1. gallium arsenide–In0.1875Al0.5Ga0.3125P heterointerface on GaAs(110): HSE06 + spin-orbit coupling electron barrier from the first layer into the second 0.107 eV, hole barrier from the first layer into the second 0.676 eV, theoretical first layer's gap 1.30 eV, theoretical second layer's gap 2.09 eV
2. In0.9375Ga0.0625As0.9375Sb0.0625/In0.8125Al0.1875As0.8125Sb0.1875 on InAs(001): HSE06 + spin-orbit coupling electron barrier from the first layer into the second 0.278 eV, hole barrier from the first layer into the second -0.00483 eV, theoretical first layer's gap 0.202 eV, theoretical second layer's gap 0.475 eV
3. InxAl1−xP (x = 0.0625)–AlxGa1−xP (x = 0.8125) heterointerface on In0.0625Al0.9375P(001): HSE06 + spin-orbit coupling electron barrier from the first layer into the second 0.0398 eV, hole barrier from the first layer into the second -0.0806 eV, theoretical first layer's gap 2.23 eV, theoretical second layer's gap 2.19 eV
4. Al0.6875Ga0.3125N/GaN on GaN(0001): HSE06 + spin-orbit coupling electron barrier from the first layer into the second -0.814 eV, theoretical first layer's gap 4.45 eV, theoretical second layer's gap 3.22 eV
5. ZnxCd1−xTe (x = 0.3125)–Zn0.25Cd0.3125Mg0.4375Te heterointerface on Zn0.375Cd0.625Te(001): HSE06 + spin-orbit coupling electron barrier from the first layer into the second 0.356 eV, hole barrier from the first layer into the second 0.323 eV, theoretical first layer's gap 1.40 eV, theoretical second layer's gap 2.08 eV
6. SrZrO3/Sr0.5Pb0.5ZrO3 on NdScO3(001): a dielectric-dependent hybrid + spin-orbit coupling (remark: this method failed a lab check: barrier for electrons) electron barrier from the first layer into the second -0.378 eV
7. gallium antimonide–InAs1−xSbx (x = 0.125) heterointerface on GaSb(001): HSE06 + spin-orbit coupling electron barrier from the first layer into the second -0.870 eV, hole barrier from the first layer into the second 0.416 eV, theoretical first layer's gap 0.589 eV, theoretical second layer's gap 0.135 eV
8. lead metastannate–SrxCa1−xSnO3 (x = 0.5) heterointerface on PbSnO3(001): a dielectric-dependent hybrid + spin-orbit coupling (remark: this method failed a lab check: barrier for electrons) electron barrier from the first layer into the second 0.0457 eV
9. In0.1875Ga0.8125As0.1875Sb0.8125–AlxGa1−xSb (x = 0.125) heterointerface on In0.1875Ga0.8125Sb(001): HSE06 + spin-orbit coupling electron barrier from the first layer into the second 0.347 eV, hole barrier from the first layer into the second 0.00521 eV, theoretical first layer's gap 0.205 eV, theoretical second layer's gap 0.557 eV
10. AlxGa1−xSb (x = 0.5625)–InP1−xSbx (x = 0.375) heterointerface on Al0.5625Ga0.4375Sb(001): HSE06 + spin-orbit coupling electron barrier from the first layer into the second -0.893 eV, hole barrier from the first layer into the second 0.165 eV, theoretical first layer's gap 1.24 eV, theoretical second layer's gap 0.511 eV
11. In0.1875Al0.125Ga0.6875As–In0.5625Ga0.4375As0.3125P0.6875 heterointerface on GaAs(001): HSE06 + spin-orbit coupling electron barrier from the first layer into the second -0.0144 eV, hole barrier from the first layer into the second 0.223 eV, theoretical first layer's gap 1.23 eV, theoretical second layer's gap 1.44 eV
12. CdxMg1−xTe (x = 0.6875)–cadmium telluride heterointerface on CdTe(001): HSE06 + spin-orbit coupling electron barrier from the first layer into the second -0.274 eV, hole barrier from the first layer into the second -0.185 eV, theoretical first layer's gap 1.73 eV, theoretical second layer's gap 1.27 eV
13. β-AlxIn1−xGaO3 (x = 0.75)–β-(AlxGa1−x)2O3 (x = 0.375) heterointerface on β-Ga2O3(001): a dielectric-dependent hybrid + spin-orbit coupling electron barrier from the first layer into the second 0.207 eV, theoretical first layer's gap 5.50 eV, theoretical second layer's gap 5.71 eV
14. ZnxCd1−xSe (x = 0.5)–Cd0.3125Mg0.6875S0.3125Se0.6875 heterointerface on InP(001): HSE06 + spin-orbit coupling electron barrier from the first layer into the second 0.486 eV, hole barrier from the first layer into the second 0.631 eV, theoretical first layer's gap 1.75 eV, theoretical second layer's gap 2.87 eV
15. strontium zirconate–potassium tantalate heterointerface on KTaO3(001): a dielectric-dependent hybrid + spin-orbit coupling (remark: this method failed a lab check: barrier for electrons) electron barrier from the first layer into the second -1.91 eV
16. ZnS1−xTex (x = 0.625)–HgxMg1−xS (x = 0.375) heterointerface on Hg0.375Mg0.625S(001): HSE06 + spin-orbit coupling electron barrier from the first layer into the second -0.891 eV, hole barrier from the first layer into the second 1.39 eV, theoretical first layer's gap 1.88 eV, theoretical second layer's gap 2.39 eV